Task: estimate the PBEsol+DMFT result for substitutional Zn on the Mn site (next to 4 Co and 4 Mn) in Mn$_{2}$CoAl (space group F$\bar{4}$3m) (1 of 16 replaced).
Answer: long-time d-shell moment in the paramagnet (maximum over sites) 3.221 Bohr magnetons and maximum short-time (τ = 0) d-shell moment 3.458 Bohr magnetons